{"formula": "ordered Sn0.25Ge0.125Si0.625", "sg": "P3m1, No. 156", "xc": "r²SCAN", "lowest Γ-point phonon frequency excluding acoustic modes (imaginary reported as negative) [cm-1]": 49.58}
{"formula": "CsInF2Cl2", "sg": "P4/mmm", "xc": "GGA-PBEsol", "polycrystalline transverse sound velocity [km/s]": 2.259, "Debye temperature derived from elastic moduli [K]": 256.2}
{"formula": "VZr3Ti4Ge4", "sg": "I-42m, No. 121", "xc": "GGA-PBEsol", "remark": "doubtful", "ΔH_mix relative to TiVGe (P4/nmm) and TiZrGe (P4/nmm) [meV/atom]": 27.99}
{"formula": "CuAg2SiTe4", "sg": "I-42m, No. 121", "xc": "r2SCAN+SOC", "near-Fermi-level density of states (DOS, window half-width ≈ 0.2 eV) [states/eV per atom]": 0.465}
{"formula": "Tl2MgSiSe4", "sg": "I-42m, No. 121", "xc": "SCAN+rVV10", "heat of formation [eV/atom]": -0.73}
{"formula": "Cr8Ta3Hf", "sg": "P-4m2, No. 115", "xc": "LDA", "near-Fermi-level density of states (DOS, window half-width ≈ 0.4 eV) [states/eV per atom]": 0.945}
{"formula": "Zn4SSeTe2", "sg": "R3m, No. 160", "xc": "PET-OMat-S (machine-learned potential)", "heat of formation [eV/atom]": -0.57}
{"formula": "In2Y2Se", "sg": "C2/m, No. 12", "xc": "PET-OMAD-S (machine-learned potential)", "maximum zone-centre vibrational frequency of the computational cell [cm-1]": 211.7}
{"formula": "AuBO2", "sg": "Fmmm, No. 69", "xc": "GGA-PBEsol", "remark": "doubtful", "conduction-band effective mass [m₀]": 0.76}
{"formula": "Li4HF3", "sg": "Pm-3m, No. 221", "xc": "DD-r2SCANH", "calculated band gap [eV]": 11.49}
{"formula": "ZnMg2S3", "sg": "P63/mcm, No. 193", "xc": "HSEsol", "calculated lowest direct band-gap energy E_dir [eV]": 3.188}
{"formula": "alpha-cristobalite SiO2", "sg": "P41212", "case": "-1% biaxial strain in the (100) plane", "xc": "HSE06+BSE", "binding energy of the lowest Q = 0 exciton [eV]": 1.312, "refractive index at λ = 589 nm from the Bethe–Salpeter equation": 1.551, "lab value": "unstrained SiO2 (low-cristobalite, P41212): refractive index = 1.484 (at 589 nm, 298 K, synthetic, mean index, white light, immersion); unstrained SiO2 (α-quartz, P3121): exciton binding energy = 0.6 eV (single crystal, approximate, absorption edge minus first exciton peak)"}